B2 Be1 O6 Th1 (C2/c) was studied in DFT (r2SCAN), where its total magnetic moment per atom equals 0.00 μB per atom.
Within DFT (r2SCAN), Ca(N3)2 (Ccce) is found to have a total magnetic moment per atom of 0.00 μB per atom.
Cu1 Li2 Si1 (P63/mmc) was studied in DFT (PBE), where its total magnetic moment per atom equals 0.00 μB per atom.
Co1 Si1 (P-62m) was studied in DFT (r2SCAN), where its total magnetic moment per atom equals 0.00 μB per atom.
Within r2SCAN+rVV10, Cl6 Cs2 Li1 Sc1 (Fm-3m) is found to have a total magnetic moment per atom of 0.00 μB per atom.
Within DFT (r2SCAN), AcPdGe (P-6m2) is found to have a total magnetic moment per atom of 0.00 μB per atom.
Within hybrid DFT (HSE06), ZnInGaS4 (I-4) is found to have a total magnetic moment per atom of 0.00 μB per atom.
Within DFT (r2SCAN), PbZrS2 (P63/mmc) is found to have a total magnetic moment per atom of 0.00 μB per atom.
Within DFT (PBE), Be1 Mo1 Ru2 (Fm-3m) is found to have a total magnetic moment per atom of 0.00 μB per atom.
Cu2 P4 Rb5 Ta1 (P-1) was studied in DFT (r2SCAN), where its total magnetic moment per atom equals 0.00 μB per atom.
Co2 F3 Li6 Ni1 O6 (P-1) was studied in r2SCAN+U, where its total magnetic moment per atom equals 0.00 μB per atom.
Li1 Mo1 Sc2 Si2 (P21/m) was studied in DFT (r2SCAN), where its total magnetic moment per atom equals 0.00 μB per atom.
Ir2FeGa (Fm-3m) was studied in DFT (r2SCAN), where its total magnetic moment per atom equals 1.14 μB per atom.
Cl1 La1 O2 Pb1 (Cmcm) was studied in DFT (r2SCAN), where its total magnetic moment per atom equals 0.00 μB per atom.
KTaOCl3 (P2/m) was studied in DFT (r2SCAN), where its total magnetic moment per atom equals 0.00 μB per atom.
Within DFT (r2SCAN), F3 I1 Sn2 (C2221) is found to have a total magnetic moment per atom of 0.00 μB per atom.
Within r2SCAN+rVV10, Al3 In1 Sb4 (I-42m) is found to have a total magnetic moment per atom of 0.00 μB per atom.
Ge1 O4 Ti1 (P21/c) was studied in DFT (r2SCAN), where its total magnetic moment per atom equals 0.00 μB per atom.
Within DFT (r2SCAN), AgSr2BiS4 (Cmmm) is found to have a total magnetic moment per atom of 0.00 μB per atom.
Br1 I1 Te1 (P21/m) was studied in r2SCAN+D4, where its total magnetic moment per atom equals 0.00 μB per atom.
chalcopyrite AgAlS2 (I-42d) was studied in DFT (r2SCAN), where its total magnetic moment per atom equals 0.00 μB per atom.
Within r2SCAN+rVV10, Ba1 Cl1 N1 Sr1 (P21/m) is found to have a total magnetic moment per atom of 0.00 μB per atom.
Within r2SCAN+rVV10, Ag1 Ba2 F7 (C2/m) is found to have a total magnetic moment per atom of 0.00 μB per atom.
Within DFT (PBEsol), Cs4 F6 Pb1 (R-3c) is found to have a total magnetic moment per atom of 0.00 μB per atom.
Ga2 Hg1 Se4 (I-42m) was studied in r2SCAN+rVV10, where its total magnetic moment per atom equals 0.00 μB per atom.
Nb2 O1 Rb2 Se5 (P21) was studied in r2SCAN+rVV10, where its total magnetic moment per atom equals 0.00 μB per atom.
O1 S1 Sc2 (R-3m) was studied in DFT (r2SCAN), where its total magnetic moment per atom equals 0.00 μB per atom.
Within DFT (r2SCAN), Be1 Sc2 Zn3 (R-3m) is found to have a total magnetic moment per atom of 0.00 μB per atom.
Mg2 Pt1 (I4/mcm) was studied in DFT (r2SCAN), where its total magnetic moment per atom equals 0.00 μB per atom.
Al5 Co1 Zr1 (P4/mmm) was studied in DFT (PBEsol), where its total magnetic moment per atom equals 0.00 μB per atom.
C2 O3 Sc1 (P-1) was studied in r2SCAN+rVV10, where its total magnetic moment per atom equals 0.00 μB per atom.
Within DFT (PBE), Ag2 Cu1 Se4 Ta1 (P-42m) is found to have a total magnetic moment per atom of 0.00 μB per atom.